When Sr on Hf's site next to Ta on Hf's site in monoclinic HfO2 (P21/c) (charge 0, spin 1/2, about C1 symmetry, nucleus: Hf with 7 O at 1.97 to 2.41 Å, 2.09 Å from the atom with the most spin) is calculated with HSE06 (remark: the isotropic part lacks core polarization), the ¹⁷⁷Hf HFC principal value A$_{ii}$ (lowest in magnitude) is -22.2 MHz, the intermediate-magnitude principal value of the ¹⁷⁷Hf hyperfine tensor is -23.8 MHz and the principal component of A(¹⁷⁷Hf) with the largest absolute value is -26.0 MHz.